{"formula": "trigonal AlGaTlSb₃", "sg": "P3m1, no. 156", "xc": "PBE+D3(BJ)", "remark": "doubtful", "N(E) within ~0.2 eV of EF [states/eV per atom]": 0.036}
{"formula": "rhombohedral ordered Zr₀.₅Ti₀.₅N", "sg": "R3̄m, no. 166", "case": "under an applied pressure of 5 GPa", "xc": "GGA-PBE", "N(E) within ~0.2 eV of EF [states/eV per atom]": 0.399}
{"formula": "hexagonal SnSeTe", "sg": "P6₃mc, no. 186", "xc": "rev-vdW-DF2", "N(E) within ~0.2 eV of EF [states/eV per atom]": 0.616}
{"formula": "TaW2Si6", "sg": "C2/m", "xc": "GGA-PBEsol", "N(E) within ~0.2 eV of EF [states/eV per atom]": 0.239}
{"formula": "hexagonal TaVSe₄", "sg": "P6̄m2, no. 187", "case": "+1.6% equibiaxial strain in (0001), other strain components zero", "xc": "GGA-PBEsol", "N(E) within ~0.2 eV of EF [states/eV per atom]": 0.629, "spin polarization near the Fermi level [%]": -23.14, "maximum local spin moment [Bohr magnetons]": 1.151}
{"formula": "Li2PbPAs", "sg": "P4mm", "xc": "GGA-PBE", "N(E) within ~0.2 eV of EF [states/eV per atom]": 0.409}
{"formula": "cubic AuCl", "sg": "Fm3̄m, no. 225", "xc": "MS2", "N(E) within ~0.2 eV of EF [states/eV per atom]": 0.197, "Fermi velocity averaged over the Fermi surface [10⁵ m/s]": 3.248}
{"formula": "Sr2RuNbO6", "sg": "P4/mmm", "case": "+2% uniaxial strain along [001]", "xc": "GGA-PBEsol", "N(E) within ~0.2 eV of EF [states/eV per atom]": 0.251, "spin polarization near the Fermi level [%]": -34.45, "maximum local spin moment [Bohr magnetons]": 0.707, "E_strain [meV/atom]": 3.528, "uniaxial stress σ (positive in tension) [GPa]": 4.917}
{"formula": "cubic CrPbO₃", "sg": "Pm3̄m, no. 221", "xc": "GGA-PBE", "remark": "not the ground state", "N(E) within ~0.2 eV of EF [states/eV per atom]": 0.592, "spin polarization near the Fermi level [%]": 100, "G_VRH [GPa]": 49.62, "E_VRH [GPa]": 136.2, "elastic constant C11 [GPa]": 199.5, "elastic constant C12 [GPa]": 167.2}
{"formula": "orthorhombic TaTiO₄", "sg": "Cmmm, no. 65", "xc": "GGA-PBEsol", "N(E) within ~0.2 eV of EF [states/eV per atom]": 0.539, "spin polarization near the Fermi level [%]": 37.77, "maximum local spin moment [Bohr magnetons]": 0.350}
{"formula": "monoclinic ZrCu", "sg": "Cm, no. 8", "xc": "GGA-PBE", "N(E) within ~0.2 eV of EF [states/eV per atom]": 1.037}
{"formula": "orthorhombic VHfB₂", "sg": "Pmn2₁, no. 31", "case": "strained +1.5% in shear between [001] and [010]", "xc": "LDA", "N(E) within ~0.2 eV of EF [states/eV per atom]": 0.414}
{"formula": "α-W", "xc": "LDA", "N(E) within ~0.2 eV of EF [states/eV per atom]": 0.470, "Fermi velocity averaged over the Fermi surface [10⁵ m/s]": 8.499, "G_VRH [GPa]": 161.4, "E_VRH [GPa]": 419.2, "elastic constant C11 [GPa]": 580.2, "elastic constant C12 [GPa]": 230.1, "observed": "shear modulus = 150 GPa, Young's modulus = 411 GPa (isotropic), C11 = 522.39 GPa (cubic, single crystal, 297 K), C12 = 204.37 GPa (cubic, single crystal, 297 K)"}
{"formula": "rhombohedral MnCdAsCl", "sg": "R3m, no. 160", "xc": "GGA-PBE", "remark": "not the ground state", "N(E) within ~0.2 eV of EF [states/eV per atom]": 0.397, "Fermi velocity averaged over the Fermi surface [10⁵ m/s]": 2.738, "spin polarization near the Fermi level [%]": -45.92, "maximum local spin moment [Bohr magnetons]": 4.135}
{"formula": "tetragonal VTiHf₂N₄", "sg": "P4mm, no. 99", "case": "under an applied pressure of 2 GPa", "xc": "r²SCAN", "N(E) within ~0.2 eV of EF [states/eV per atom]": 0.488}
{"formula": "Fe5Ni", "sg": "C2/m", "case": "+2.4% uniaxial strain along [010], other dimensions held", "xc": "GGA-PBEsol", "N(E) within ~0.2 eV of EF [states/eV per atom]": 0.983, "spin polarization near the Fermi level [%]": -39.91, "maximum local spin moment [Bohr magnetons]": 2.529, "uniaxial stress σ (positive in tension) [GPa]": 4.874}